Calculated properties

At the r2SCAN level, a pair of substitutional vanadium (replacing copper) and interstitial carbon atoms in copper (Fm3̄m, cubic) (108-site supercell, pair separation 3.06 Å, 3 common host neighbors, C coordinated by 6 Cu) shows an atomic magnetic moment of vanadium of 2.16 μ_B and an atomic magnetic moment of carbon of 0.02 μ_B.